Simulation summary

compound; system; functional; remark; isotropic part of the ⁴⁷Ti hyperfine tensor [MHz]
rutile (titanium dioxide); point defect V_O, charge 0, spin 1, about C1 symmetry, nucleus: Ti with 6 O at 2.00 to 2.03 Å, with the most spin; HSE; "hardly checked against measurements for such a metal; much of the isotropic part may be the PAW potential's error; the orbital term is left out, and may be large"; 14.9